Compound  Symmetry  expt.  Theory  Lattice thermal conductivity at room temperature from the Slack model [W/m·K]
ordered Ga0.5Al0.5N  #156  -  Slack's formula on r²SCAN's elastic constants  56.0
Ruddlesden-Popper barium orthostannate  #139  -  Slack's formula on r²SCAN's elastic constants  9.28
orthorhombic strontium zirconate  #62  thermal conductivity 0.0226 W/(cm K) (ceramic, 298.2 K, 88% dense)  Slack's formula on r²SCAN's elastic constants  11.2
Ca2Sn3O8  C2/m  -  Slack's formula on r²SCAN's elastic constants  4.4